{"compound": "Pt2Zn4InSi", "space_group": "No. 187", "method": "r²SCAN", "volume [Å³ per atom]": 16.4}
{"compound": "Al4InP2Sb3", "space_group": "No. 44", "system": "[001] axis strained uniaxially by -0.75%", "method": "HSE06", "volume [Å³ per atom]": 26.4}
{"compound": "CAl4Cl6O", "space_group": "No. 160", "method": "SevenNet-0+D3(BJ) (machine-learned potential)", "volume [Å³ per atom]": 25.4}
{"compound": "AuCuPS4", "space_group": "No. 82", "method": "WC", "volume [Å³ per atom]": 20.4}